DFT results

InAl3N4 [Amm2] (chemically ordered, Imm2) was studied in r2SCAN, where its E − E(P-43m ordering) equals 23.93 meV per atom.